DFT results

Task: estimate the DD-r²SCANH result for TaNaF6 (space group P42/mcm).
Answer: calculated smallest direct gap 12.09 eV

Task: estimate the LDA result for TlLiKAs (space group R3m).
Answer: volume 26.2 Å³ per atom

Task: estimate the r²SCAN result for Sn2NbTa3Se12 (space group P1) (remark: doubtful: the gap is so narrow that the bands may be inverted).
Answer: electron effective mass 0.44 electron masses

Measurements on MnLaO3 (Pnma) find an ordered moment of 3.9 μB (perovskite, for Mn).
Q: What does HSE give for orthorhombic perovskite MnLaO3?
A: The largest spin moment on one atom is 3.894 μB.